[r2SCAN] Al6B2N2As5P (P1): average distance d_avg from As to the 3 nearest atoms = 2.313 Å
[HSE06] Cr₂Nb₂Ti₃ (C2/m): enthalpy of formation = 0.38 eV per atom
[r2SCAN] Ba2Au2Sn (Immm), (010) surface, 12.8 Å film: DOS within ~0.2 eV of EF = 0.350 states/eV per atom
[r2SCAN] Co₂Si (Pnma): DOS within ~0.4 eV of EF = 0.676 states/eV per atom, spin polarisation of the electronic states near the Fermi level = -30.31 %, highest spin magnetic moment among all atomic sites = 1.012 μB